When a Zn2Ni2Ge(10-10) slab in P-3m1, No. 164 (film 6.8 angstroms in thickness) is calculated with PBEsol, the density of states within about 0.2 eV of the Fermi level is 0.544 states/eV per atom.

We ran MS0 on C_i^{0} in Hf3C2Sb in P63/mmc, No. 194 (36-atom host supercell) and found that its density of states within about 0.4 eV of the Fermi level is 0.293 states/eV per atom.

We ran DD-r2SCANH on a neutral Bi interstitial in Na2LaBiTe4 in P2/m (32-atom cell) and found that its calculated gap between filled and empty levels is 0.767 eV, its net spin moment of the cell is 1 μB and its largest spin moment on one atom is 0.239 μB.

When a Sn2AuPdLa(010) slab in P21/m, No. 11 (film 9.2 angstroms in thickness) is calculated with HISS+SOC (remark: doubtful: it includes the strain energy of another functional's geometry), the surface energy is 1.0 J/m².

When Al_Sn (5-fold site) in Sn3AuPd4Ba2 in C222, No. 21 (substitution level 1/9) is calculated with PBEsol, the substitution energy is 0.1 eV.

We ran PBEsol on BiHfCa2O6 in C2/m, No. 12 and found that its volume is 14 Å³ per atom.

We ran HSE06 on ZrSiSe4 in I41/a, No. 88 and found that its formation energy is -0.8 eV per atom.

We ran HSE06 on a L21 InPd2Zr(110) slab (film 4.6 angstroms in thickness) and found that its work function is 4.1 eV.

When Ga2Zn2Cu7 in Imm2, No. 44 is calculated with r2SCAN+rVV10, the density of states within about 0.4 eV of the Fermi level is 0.258 states/eV per atom.

We ran PBEsol on Au4Ca2SO7 in C2, No. 5 (far configuration) and found that its interaction energy of the pair (negative for attraction) is 0.049 eV.

We ran r2SCAN on a neutral Te vacancy (site 1 of 4) in MgCd2SeTe2 in P3m1 (36-atom cell) and found that its mean outward shift of the defect site's first shell of neighbours is -0.412 Å and its largest shift of a host atom is 1.107 Å.

We ran r2SCAN on the (100) surface of Mn2GaGe in I4mm (5.4 Å film) and found that its calculated band gap is 0.0 eV.

When a Zr6N2O(001) slab in Pnnm, No. 58 (film 4.9 angstroms in thickness) is calculated with MACE-MPA-0 (machine-learned potential), the surface energy is 2.0 J/m².

When a sheet of HfTiS2Se2 in C2/m (2 layers) is calculated with SCAN+rVV10, the electron affinity is 5.5 eV.

When Pd_Zn^{0} in Zn2Cu2PdTi2 in R-3m, No. 166 (28-atom simulation cell, with respect to the elemental phases) is calculated with PET-OMat-S (machine-learned potential), the formation energy is -0.1 eV.

When ZrPt6Cu in P4/mmm is calculated with PBEsol, the density of states within about 0.4 eV of the Fermi level is 0.786 states/eV per atom.